Calculated properties

According to HSE06 ΔSCF on r2SCAN geometries, an O atom (neighbours Ga at 1.82 Å (which has 4 O), Ga at 1.88 Å (5 O), In at 2.10 Å (5 O); 3.81 Å from the defect) at an O vacancy holding one H (charge -1; as H on metal; the missing O was bonded to 2 In, 1 Ga and 1 Zn; nearest metals Zn at 1.8 Å, Ga at 2.0 Å, In at 2.2 Å, In at 2.6 Å and In at 3.3 Å) in amorphous oxide with a metal composition of In:Ga:Zn = 3:2:1 (remark: not checked against measurements; a learned potential made the glass; it may ionize in a larger cell; metals trap two of the electrons, and in HSE06 such forms are almost never as stable as charge +1; includes a lasting rearrangement of the glass; without the cell's charged background, about 0.2 eV higher per unit of positive charge) has a ΔEB(O 1s) with respect to the pristine-film O average of 0.24 eV. At the r2SCAN ΔSCF on r2SCAN+rVV10 geometries level, an O atom (bonded to 3 Pt of the surface) of the adsorbed product of the step OMe* → O* + CH3* (earlier: OMe is adsorbed alone) on bare (111)-oriented platinum surface (θ = 0.94 nm⁻²) (remark: not checked against measurements; the program warned about the relaxation's electronic state; the product may have lower forms) shows a core-level O 1s binding-energy shift (relative to O bonded to H and C in gaseous MeOH, after adding the adsorbate-free surface's work function) of -3.47 eV, an initial-state part of the O 1s shift (relative to O bonded to H and C in gaseous MeOH, after adding the adsorbate-free surface's work function) of 2.63 eV and a final-state (screening) part of the O 1s shift (relative to O bonded to H and C in gaseous MeOH, after adding the adsorbate-free surface's work function) of -6.10 eV. At the HSE06 ΔSCF on r2SCAN geometries level, a pair made of a native O interstitial and substitutional Ta on the Hf site in HZO (space group Pc, No. 7) (polar orthorhombic phase, Hf and Zr in alternate (001) planes, charge +1, on the O site with 2 Zr at 2.04 to 2.16 Å and 1 Hf at 2.13 Å, atom: O with 1 O at 1.45 Å, 2 Zr at 2.10 to 2.14 Å and 1 Hf at 2.70 Å, part of the defect) (remark: such values missed their lab check) shows an O 1s BE shift referenced to the mean over O sites in the pristine host of 2.54 eV. According to r2SCAN ΔSCF on HSE06 geometries, an O atom (bonded to 2 Si at 1.61 to 1.63 Å with an angle of 136°; 3.3 Å from the defect's centre; 1.4 Å into the amorphous SiO2 from the interface) at a Ge dangling bond (backed by two Si and one Ge) (charge 0; spin moment 1 μB; 0.9 Å into the Si0.5Ge0.5 from the interface) in a stack of relaxed Si₀.₅Ge₀.₅(001) capped with SiO₂ (remark: atoms' shifts narrowly missed their lab check; one small model of the interface; the alloy is an ordered stand-in; the mean of any spin-split line) has a ΔBE (O 1s, same atom, with defect minus without) of -0.05 eV. According to PBEsol ΔSCF on r2SCAN geometries, an O atom (bonded to 2 Hf at 2.03 to 2.17 Å and 1 Ti at 2.15 Å; bonded to the added Ti; 4.3 Å into the amorphous HfO2 from the electrode's outer plane) at Ti on Hf's site (2.1 Å into the amorphous HfO2 from the electrode's outer plane) in a stack of amorphous HfO2 between TiN(001) electrodes (remark: atoms' shifts narrowly missed their lab check; one small model of the interface; the stack has a lower, rebuilt form; the shift's zero is unsure by a few tenths of an eV) has an O 1s CLS vs. the mean BE 3–5.5 Å from the metal in defect-free a-HfO₂ of -0.25 eV, a frozen-orbital (initial-state) contribution to the O 1s BE shift relative to the mean line of defect-free amorphous HfO₂ at 3–5.5 Å from the metal of -0.11 eV and a final-state component of the O 1s CLS vs. the mean line in defect-free a-HfO₂ at 3–5.5 Å from the metal of -0.14 eV. According to LAK ΔSCF on r2SCAN geometries, an O atom (of a hydroxyl; neighbours Ga at 1.83 Å (which has 4 O), Zn at 1.98 Å (4 O); H at 1.002 Å; 1.0 Å from the defect) at an O vacancy holding two H (charge +2; as one H on metal and a hydroxyl; the missing O was bonded to 2 Ga and 1 Zn; nearest metals Ga at 1.9 Å, Ga at 1.9 Å, Ga at 2.9 Å, Zn at 3.0 Å and Zn at 3.3 Å) in a-GaZnO (Ga:Zn = 1:2) (remark: a learned potential made the glass; without the cell's charged background, about 0.2 eV higher per unit of positive charge) has a ΔEB(O 1s) with respect to the pristine-film O average of 1.27 eV. According to HSE06 ΔSCF on r2SCAN geometries, an O atom (of a hydroxyl; neighbours Zn at 2.13 Å (which has 5 O), In at 2.17 Å (6 O), In at 2.27 Å (6 O); H at 0.978 Å; 0.98 Å from the defect) at interstitial H (charge +1; as a hydroxyl; nearest metals Zn at 2.4 Å, In at 2.5 Å, Zn at 2.5 Å, In at 2.9 Å and Zn at 3.1 Å) in a-InZnO (In:Zn = 2:1) (remark: a learned potential made the glass; without the cell's charged background, about 0.2 eV higher per unit of positive charge) has a ΔEB(O 1s) with respect to the pristine-film O average of 1.28 eV. At the r2SCAN ΔSCF level, an O atom (neighbours Zn at 1.95 Å (which has 4 O), Zn at 2.00 Å (4 O), In at 2.10 Å (5 O), Zn at 2.45 Å (3 O); 3.34 Å from the defect) at an O vacancy (charge 0; the missing O was bonded to 1 In and 2 Zn; nearest metals Zn at 1.6 Å, Zn at 1.6 Å, In at 1.9 Å, Zn at 3.3 Å and Zn at 3.4 Å) in amorphous In-Zn oxide (In:Zn = 1:2) (remark: not checked against measurements; a learned potential made the glass) shows a ΔEB(O 1s) with respect to the pristine-film O average of 0.14 eV. According to r2SCAN ΔSCF on HSE06 geometries, an O atom (bonded to 4 Hf at 2.13 to 2.30 Å; 3.4 Å from the defect's centre; 1.4 Å into the amorphous HfO2 from the interface) at interstitial H (charge +1; 1.9 Å into the amorphous HfO2 from the interface) in a stack of HfO₂ on Al₂O₃ (both amorphous) (remark: atoms' shifts narrowly missed their lab check; one small model of the interface; includes a wider rearrangement of the stack) has a ΔBE (O 1s, same atom, with defect minus without) of 0.36 eV. According to PBEsol ΔSCF on HSE06 geometries, an O atom (bonded to 2 Si at 1.65 to 1.66 Å with an angle of 144°; 5.8 Å from the defect's centre; 0.1 Å into the Si0.75Ge0.25 from the Si0.75Ge0.25/SiO2 interface at the channel's upper face) at interstitial H (charge 0; spin moment 1 μB; 1.4 Å into the amorphous SiO2 from the Si0.75Ge0.25/SiO2 interface at the channel's upper face) in a stack of HfO₂/SiO₂ on strained Si₀.₇₅Ge₀.₂₅(001) with the in-plane lattice constant of Si (remark: atoms' shifts narrowly missed their lab check; one small model of the interface; the alloy is an ordered stand-in; the mean of any spin-split line) has a ΔBE (O 1s, same atom, with defect minus without) of -0.04 eV. At the HSE06 ΔSCF on r2SCAN geometries level, an O atom (neighbours Zn at 1.95 Å (which has 4 O), Ga at 1.96 Å (3 O), Zn at 1.98 Å (4 O), In at 2.21 Å (5 O); 3.21 Å from the defect) at an O vacancy (charge 0; the missing O was bonded to 1 Ga and 2 Zn; nearest metals Zn at 1.3 Å, Ga at 1.6 Å, Ga at 2.8 Å, Zn at 2.9 Å and Zn at 3.4 Å) in amorphous oxide with a metal composition of In:Ga:Zn = 1:3:6 (remark: not checked against measurements; a learned potential made the glass) shows a ΔEB(O 1s) with respect to the pristine-film O average of 0.03 eV. At the HSE06 ΔSCF level, an O atom (bonded to 2 Al at 1.73 to 1.76 Å with an angle of 115°; 3.3 Å from the defect's centre; 4.7 Å into the amorphous Al2O3 from the other interface) at an O vacancy (charge 0; 5.2 Å into the amorphous Al2O3 from the interface) in a stack of ZrO₂ on Al₂O₃ (both amorphous) (remark: atoms' shifts narrowly missed their lab check; one small model of the interface; includes this model's interface dipole) shows an O 1s CLS vs. mean BE inside defect-free a-ZrO₂ of 0.25 eV. According to r2SCAN ΔSCF, an O atom (of a hydroxyl; neighbours Ga at 1.92 Å (which has 4 O), In at 2.24 Å (5 O); H at 0.996 Å; 1.0 Å from the defect) at interstitial H (charge -1; as a hydroxyl; nearest metals Ga at 2.6 Å, In at 2.7 Å, Ga at 2.8 Å, Ga at 2.9 Å and Ga at 3.2 Å) in a-InGaO (In:Ga = 1:5) (remark: a learned potential made the glass; metals trap two of the electrons, and in HSE06 such forms are almost never as stable as charge +1; includes a lasting rearrangement of the glass; without the cell's charged background, about 0.2 eV higher per unit of positive charge) has a ΔEB(O 1s) with respect to the pristine-film O average of 0.94 eV. At the r2SCAN ΔSCF on HSE06 geometries level, an O atom (bonded to 1 In at 2.02 Å and 2 Hf at 2.11 to 2.12 Å; 2.4 Å from the defect's centre; 0.3 Å into the amorphous In3GaZn2O8 from the interface) at an O vacancy (charge 0; 0.7 Å into the amorphous In3GaZn2O8 from the interface) in a stack of amorphous HfO2 on amorphous In3GaZn2O8 (remark: atoms' shifts narrowly missed their lab check; one small model of the interface) shows an O 1s CLS vs. mean BE inside defect-free a-In₃GaZn₂O₈ of -0.38 eV. According to HSE06 ΔSCF on r2SCAN geometries, Zr on La's site next to interstitial H in hexagonal La2O3 (space group P-3m1) (charge -2, atom: O with 1 Zr at 2.13 Å and 4 La at 2.73 to 2.75 Å, 2.1 Å from the defect) (remark: such values missed their lab check) has an O 1s binding energy shift with respect to the corresponding site in the pristine bulk of 0.29 eV and an O 1s BE shift referenced to the mean over O sites in the pristine host of 0.02 eV. At the r2SCAN ΔSCF on r2SCAN+rVV10 geometries level, an O atom (bonded to C and Ir, and to Ir of the surface; one of 3 alike) of intact adsorbed Ir(acac)3 on bare (111)-oriented iridium surface (θ = 0.63 nm⁻²) (remark: not checked against measurements) shows a core-level O 1s binding-energy shift (relative to O bonded to C and Ir in gaseous Ir(acac)3, after adding the adsorbate-free surface's work function) of -0.16 eV, an initial-state part of the O 1s shift (relative to O bonded to C and Ir in gaseous Ir(acac)3, after adding the adsorbate-free surface's work function) of 2.23 eV and a final-state (screening) part of the O 1s shift (relative to O bonded to C and Ir in gaseous Ir(acac)3, after adding the adsorbate-free surface's work function) of -2.39 eV.